DFT results

We ran r2SCAN meta-GGA on CaAg2ZnF8 (P-1, no. 2) (T = 300 K) and found that its lattice thermal conductivity is 1.6 W/(m K), its isotopically pure lattice thermal conductivity is 1.6 W/(m K), its lattice thermal conductivity in 100 nm grains is 1.6 W/(m K), its lattice thermal diffusivity is 0.64 mm²/s, its isochoric heat capacity is 2.57 MJ/(m³ K) and its heat capacity weighted anharmonic linewidth percent of frequency is 7.2.
When pyrochlore Cd2Ta2O7 (T = 300 K) is calculated with r2SCAN meta-GGA, the lattice thermal conductivity is 2.1 W/(m K), the isotopically pure lattice thermal conductivity is 2.1 W/(m K), the lattice thermal conductivity in 100 nm grains is 2.0 W/(m K), the lattice thermal diffusivity is 0.79 mm²/s, the isochoric heat capacity is 2.60 MJ/(m³ K) and the heat capacity weighted anharmonic linewidth percent of frequency is 6.0.
We ran r2SCAN+U on NaFeGe2O6 (C2/c, no. 15) (T = 600 K) and found that its lattice thermal conductivity (a) is 1.7 W/(m K), its lattice thermal conductivity (b) is 1.9 W/(m K) and its lattice thermal conductivity (c) is 2.4 W/(m K).
When AmOBr (P4/nmm, no. 129) (T = 600 K) is calculated with r2SCAN+rVV10, the lattice thermal conductivity is 2.3 W/(m K), the isotopically pure lattice thermal conductivity is 2.3 W/(m K), the lattice thermal conductivity in 100 nm grains is 2.0 W/(m K), the lattice thermal diffusivity is 1.2 mm²/s, the isochoric heat capacity is 1.96 MJ/(m³ K) and the heat capacity weighted anharmonic linewidth percent of frequency is 3.7.
When HgVO3 (P-1, no. 2) (T = 300 K) is calculated with r2SCAN+rVV10, the lattice thermal conductivity is 2.1 W/(m K), the isotopically pure lattice thermal conductivity is 2.1 W/(m K), the lattice thermal conductivity in 100 nm grains is 1.9 W/(m K), the lattice thermal diffusivity is 0.93 mm²/s, the isochoric heat capacity is 2.26 MJ/(m³ K) and the heat capacity weighted anharmonic linewidth percent of frequency is 3.2.
When HfO2 (phase not stated) is measured, the thermal conductivity is 1.7 W/(m K) (298 K, typical insulator ceramic, specific gravity 9.0). We ran r2SCAN meta-GGA on orthorhombic-I HfO2 (T = 300 K) and found that its lattice thermal conductivity is 15 W/(m K), its isotopically pure lattice thermal conductivity is 15 W/(m K), its lattice thermal conductivity in 100 nm grains is 8.3 W/(m K), its lattice thermal diffusivity is 5.2 mm²/s, its isochoric heat capacity is 2.83 MJ/(m³ K) and its heat capacity weighted anharmonic linewidth percent of frequency is 1.4.
We ran r2SCAN+rVV10 on EuCl3 (P2_1/m, no. 11) (T = 300 K) and found that its lattice thermal conductivity (a) is 1.4 W/(m K), its lattice thermal conductivity (b) is 2.3 W/(m K) and its lattice thermal conductivity (c) is 1.3 W/(m K).
When Ba2Ca2Sb2O (I4/mmm, no. 139) (T = 300 K) is calculated with r2SCAN+rVV10, the lattice thermal conductivity is 3.4 W/(m K), the isotopically pure lattice thermal conductivity is 3.4 W/(m K), the lattice thermal conductivity in 100 nm grains is 2.2 W/(m K), the lattice thermal diffusivity is 2.5 mm²/s, the isochoric heat capacity is 1.32 MJ/(m³ K) and the heat capacity weighted anharmonic linewidth percent of frequency is 3.0.
We ran r2SCAN meta-GGA on RuTe2 (Pa-3) (at 600 K) and found that its lattice thermal conductivity is 8.4 W/(m K), its isotopically pure lattice thermal conductivity is 8.9 W/(m K), its lattice thermal conductivity in 100 nm grains is 6.0 W/(m K), its lattice thermal diffusivity is 4.6 mm²/s, its isochoric heat capacity is 1.83 MJ/(m³ K) and its heat capacity weighted anharmonic linewidth percent of frequency is 0.53.
When VO(PO4) (P4/n) (at 600 K) is calculated with r2SCAN+rVV10, the lattice thermal conductivity (a) is 6.5 W/(m K), the lattice thermal conductivity (b) is 6.5 W/(m K) and the lattice thermal conductivity (c) is 2.0 W/(m K).
We ran r2SCAN+rVV10 on Mn2VS6 (C2/m) (at 300 K) (remark: metallic, and in good metals electrons carry most of the heat; the lattice part leaves out scattering by electrons, so may be too high) and found that its lattice thermal conductivity is 4.4 W/(m K), its isotopically pure lattice thermal conductivity is 4.4 W/(m K), its lattice thermal conductivity in 100 nm grains is 2.8 W/(m K), its lattice thermal diffusivity is 2.2 mm²/s, its isochoric heat capacity is 2.01 MJ/(m³ K) and its heat capacity weighted anharmonic linewidth percent of frequency is 6.1.
When GaAl2Te3 (C2/m, no. 12) (T = 600 K) is calculated with r2SCAN+rVV10, the lattice thermal conductivity (a) is 0.91 W/(m K), the lattice thermal conductivity (b) is 5.2 W/(m K) and the lattice thermal conductivity (c) is 1.2 W/(m K).
When Ca2MgO3 (P-3m1) (at 300 K) is calculated with r2SCAN meta-GGA, the lattice thermal conductivity is 11 W/(m K), the isotopically pure lattice thermal conductivity is 11 W/(m K), the lattice thermal conductivity in 100 nm grains is 8.3 W/(m K), the lattice thermal diffusivity is 3.9 mm²/s, the isochoric heat capacity is 2.76 MJ/(m³ K) and the heat capacity weighted anharmonic linewidth percent of frequency is 2.1.
We ran r2SCAN+rVV10 on h-BN (P63/mmc) (at 600 K) and found that its lattice thermal conductivity is 120 W/(m K), its isotopically pure lattice thermal conductivity is 140 W/(m K), its lattice thermal conductivity in 100 nm grains is 89 W/(m K), its lattice thermal diffusivity is 37 mm²/s, its isochoric heat capacity is 3.30 MJ/(m³ K) and its heat capacity weighted anharmonic linewidth percent of frequency is 0.93.
We ran r2SCAN+rVV10 on Mg3HgSe4 (Pmn2_1, no. 31) (T = 300 K) and found that its lattice thermal conductivity is 2.2 W/(m K), its isotopically pure lattice thermal conductivity is 2.2 W/(m K), its lattice thermal conductivity in 100 nm grains is 1.3 W/(m K), its lattice thermal diffusivity is 1.5 mm²/s, its isochoric heat capacity is 1.44 MJ/(m³ K) and its heat capacity weighted anharmonic linewidth percent of frequency is 1.9.
When Sc3SnS6 (R-3, no. 148) (T = 300 K) is calculated with r2SCAN meta-GGA, the lattice thermal conductivity is 3.6 W/(m K), the isotopically pure lattice thermal conductivity is 3.6 W/(m K), the lattice thermal conductivity in 100 nm grains is 2.2 W/(m K), the lattice thermal diffusivity is 2.2 mm²/s, the isochoric heat capacity is 1.68 MJ/(m³ K) and the heat capacity weighted anharmonic linewidth percent of frequency is 1.7.
When BaCuS3 (P21) (at 300 K) is calculated with r2SCAN+rVV10 (remark: metallic, and in good metals electrons carry most of the heat; the lattice part leaves out scattering by electrons, so may be too high), the lattice thermal conductivity (a) is 2.1 W/(m K), the lattice thermal conductivity (b) is 1.8 W/(m K) and the lattice thermal conductivity (c) is 1.4 W/(m K).
We ran r2SCAN meta-GGA on Ca2PF (Pmmn, no. 59) (T = 300 K) and found that its lattice thermal conductivity (a) is 6.6 W/(m K), its lattice thermal conductivity (b) is 8.1 W/(m K) and its lattice thermal conductivity (c) is 5.3 W/(m K).
We ran r2SCAN meta-GGA on CaAl2S4 (Cccm, no. 66) (T = 600 K) and found that its lattice thermal conductivity is 1.7 W/(m K), its isotopically pure lattice thermal conductivity is 1.7 W/(m K), its lattice thermal conductivity in 100 nm grains is 1.5 W/(m K), its lattice thermal diffusivity is 0.96 mm²/s, its isochoric heat capacity is 1.81 MJ/(m³ K) and its heat capacity weighted anharmonic linewidth percent of frequency is 4.1.
We ran r2SCAN meta-GGA on InAlF6 (R-3, no. 148) (T = 600 K) and found that its lattice thermal conductivity is 3.1 W/(m K), its isotopically pure lattice thermal conductivity is 3.1 W/(m K), its lattice thermal conductivity in 100 nm grains is 2.5 W/(m K), its lattice thermal diffusivity is 1.0 mm²/s, its isochoric heat capacity is 3.11 MJ/(m³ K) and its heat capacity weighted anharmonic linewidth percent of frequency is 5.6.
We ran r2SCAN meta-GGA on BaPr2ZnS5 (I4/mcm) (at 300 K) and found that its lattice thermal conductivity is 1.4 W/(m K), its isotopically pure lattice thermal conductivity is 1.4 W/(m K), its lattice thermal conductivity in 100 nm grains is 1.1 W/(m K), its lattice thermal diffusivity is 0.85 mm²/s, its isochoric heat capacity is 1.62 MJ/(m³ K) and its heat capacity weighted anharmonic linewidth percent of frequency is 3.7.
We ran r2SCAN meta-GGA on W (Pm-3n) (at 600 K) (remark: metallic, and in good metals electrons carry most of the heat; by r2SCAN, their part is 58 W/(m K) at 300 K; the lattice part leaves out scattering by electrons, so may be too high) and found that its lattice thermal conductivity is 34 W/(m K), its isotopically pure lattice thermal conductivity is 36 W/(m K), its lattice thermal conductivity in 100 nm grains is 21 W/(m K), its lattice thermal diffusivity is 14 mm²/s, its isochoric heat capacity is 2.54 MJ/(m³ K) and its heat capacity weighted anharmonic linewidth percent of frequency is 0.22.
We ran r2SCAN+rVV10 on Sr4OI6 (P6_3mc, no. 186) (T = 300 K) and found that its lattice thermal conductivity is 0.60 W/(m K), its isotopically pure lattice thermal conductivity is 0.60 W/(m K), its lattice thermal conductivity in 100 nm grains is 0.50 W/(m K), its lattice thermal diffusivity is 0.52 mm²/s, its isochoric heat capacity is 1.15 MJ/(m³ K) and its heat capacity weighted anharmonic linewidth percent of frequency is 3.4.
When TiGeSi (C2/c) (at 600 K) is calculated with r2SCAN meta-GGA (remark: metallic, and in good metals electrons carry most of the heat; by r2SCAN, their part is 55 W/(m K) at 300 K; the lattice part leaves out scattering by electrons, so may be too high), the lattice thermal conductivity (a) is 4.7 W/(m K), the lattice thermal conductivity (b) is 4.1 W/(m K) and the lattice thermal conductivity (c) is 6.8 W/(m K).